DFT results

When a (110)-oriented Rh4ZnAl3 surface (Im-3m) is calculated with r2SCAN, the surface formation energy is 2.16 J m⁻².
When a (131)-oriented Sc6GeSe5 surface (C2/m) is calculated with r2SCAN, the surface formation energy is 0.60 J m⁻².
We ran r2SCAN on a (211)-oriented ScTi3C4 surface (Pm-3m) and found that its surface formation energy is 2.14 J m⁻².
When a (11-20)-oriented thallium hexafluorosilicate surface (P63mc) is calculated with r2SCAN+rVV10, the surface formation energy is 0.29 J m⁻².
When a (100)-oriented modified-fluorite ruthenium dioxide surface is calculated with r2SCAN, the surface formation energy is 1.75 J m⁻².
We ran r2SCAN on the (311) surface of zinc-blende InP (F-43m) (remark: may be polar) and found that its surface formation energy is 0.90 J m⁻². As measured, InP (F-43m) has a surface energy of 0.86 J/m² (single crystal, (110) face, indentation bend fracture).
We ran r2SCAN on a (331)-oriented V3W surface (Fm-3m) and found that its surface formation energy is 2.87 J m⁻².
When a (210)-oriented LaPrNiN2 surface (Pnma) (treated as non-magnetic) is calculated with r2SCAN, the surface formation energy is 0.92 J m⁻².
When the (021) surface plane of (BF3)(PF3) (P212121) is calculated with r2SCAN+rVV10 (remark: perhaps lowered by a distortion), the surface formation energy is 0.07 J m⁻².
We ran r2SCAN on a (0001)-oriented GeSi surface (R-3m) and found that its surface formation energy is 1.42 J m⁻².
We ran r2SCAN on a (111)-oriented PbGd2S4 surface (I-42d) (remark: perhaps lowered by a distortion) and found that its surface formation energy is 0.59 J m⁻².
When a (120)-oriented gallium selenide surface (Pnnm) is calculated with r2SCAN+rVV10, the surface formation energy is 0.46 J m⁻².
When a (11-20)-oriented SiAsH surface (R3m) is calculated with r2SCAN+rVV10, the surface formation energy is 0.82 J m⁻².
When a (10-13)-oriented DyZrB4 surface (P6/mmm) is calculated with r2SCAN, the surface formation energy is 2.65 J m⁻².
We ran r2SCAN on a (105)-oriented Sr2Mn2OSe2F2 surface (I4/mmm) and found that its surface formation energy is 0.64 J m⁻².
We ran r2SCAN on the (110) surface of Ru2HfSi (Fm-3m) and found that its surface formation energy is 2.40 J m⁻².
When the (01-12) surface of BiScGaO4 (R-3m) is calculated with r2SCAN, the surface formation energy is 0.56 J m⁻².
We ran r2SCAN on a (011)-oriented TiTaO4 surface (Pmn21) and found that its surface formation energy is 0.93 J m⁻².
When the (331) surface of Mg2RhAg (Fm-3m) is calculated with PBEsol, the surface formation energy is 1.32 J m⁻².
When a (10-10)-oriented AgScO2 surface (P63/mmc) is calculated with r2SCAN, the surface formation energy is 0.89 J m⁻².
When the (001) surface of AcI2 (I4/mmm) is calculated with r2SCAN+rVV10, the surface formation energy is 0.14 J m⁻².
We ran r2SCAN on the (11-21) surface of YBeB (P-6m2) and found that its surface formation energy is 1.68 J m⁻².
When the (021) surface of Li2TiSe3 (C2/m) is calculated with r2SCAN+rVV10, the surface formation energy is 0.48 J m⁻².
When the (110) surface of MgAgSb (F-43m) is calculated with r2SCAN, the surface formation energy is 0.46 J m⁻².
When the (10-14) surface of YInAl (P63/mmc) is calculated with r2SCAN, the surface formation energy is 0.99 J m⁻².
We ran r2SCAN+rVV10 on a (110)-oriented B3 beryllium telluride surface and found that its surface formation energy is 0.59 J m⁻².
When the (10-10) surface of ScGaS3 (P61) is calculated with r2SCAN, the surface formation energy is 0.47 J m⁻².
When a (11-21)-oriented Sr3Mg6Si5 surface (P63/m) is calculated with r2SCAN (remark: may be polar), the surface formation energy is 0.87 J m⁻².
When the (10-12) surface of YCrTeO6 (P-31c) is calculated with r2SCAN+U, the surface formation energy is 1.33 J m⁻².
We ran r2SCAN on the (221) surface of CaPd3O4 (Pm-3n) and found that its surface formation energy is 1.62 J m⁻².
When the (100) surface of Li12MgZn12In4Ge16 (I-43m) is calculated with PBEsol, the surface formation energy is 0.54 J m⁻².
We ran r2SCAN+rVV10 on the (011) surface of InSb3O6 (P21) and found that its surface formation energy is 0.39 J m⁻².